Computed values

formula, case, functional, length of the defect's B-N bond [Å]
GaN, "B incorporated on the Ga sublattice neighboring the Ga self-interstitial, Cs geometry, charge q = 0", RPBE at r2SCAN's lattice, 1.327